Simulation summary

near-interface In_Hf in an a-HfO₂/a-In₃GaZn₂O₈ stack (1.2 Å from interface 2 in a-HfO₂, coordinated by 6 O) was studied in hybrid DFT (HSE06) (remark: one site in one model; a metastable level; this method missed its lab check; includes rebonding), where its vertical level above valence band of amorphous In3GaZn2O8 (charge 0 to -1) equals 2.70 eV, its relaxation energy after the vertical transition (charge 0 to -1) equals 1.71 eV and its mass-weighted displacement ΔQ between the charge states (0/-1) equals 15.0 amu^½ Å.